Task: estimate the DFT-r2SCAN result for NaPrS2 (R-3m).
Answer: hole eff. mass (ab plane) 2.3 m_0 and c-axis hole effective mass 0.83 m_0

Task: estimate the r²SCAN+rVV10 result for C14H7ClN4O5 (P-1).
Answer: hole effective mass at 3° from [011] 12 m_0 and mh at 13° to [100] 19 m_0